DFT results

Rb4FrH5(100) slab (Immm), 8.5 Å film
functional: HSE
electron affinity χ: 0.73 eV

Ag2SbF8(001) slab (C2/m), 8.8 Å film
functional: HSE
electron affinity χ: 7.51 eV